sulvanite-type Cu3VTe4, vanadium vacancy, in the growth environment that most promotes this defect / r2SCAN+rVV10 with HSE06 band edges (remark: further charges may be stable) / E_form (EF at midgap) 1.57 eV
monoclinic BiScO3, Zr substituting for Sc, on the 4e position, fractional coordinates 0, 0.25, 0.25 / r2SCAN with HSE06 band edges / unpaired-spin count for q = +1 0.00 / unpaired-spin count for q = 0 1 / unpaired-spin count for q = -1 0.00